Simulation summary

We ran r2SCAN+rVV10//rev-vdW-DF2 on atomic Cl coadsorbed with 15.7 preadsorbed Zn atoms per nm² on Ru(0001) (slab cell with a surface area of 1.02 nm²) (remark: the same calculation in rev-vdW-DF2 missed its lab check on clean surfaces) and found that its chemisorption or physisorption energy (negative if bound) is -3.51 eV and its ΔΔE_ads vs. clean surface (positive = weaker binding) is 0.69 eV.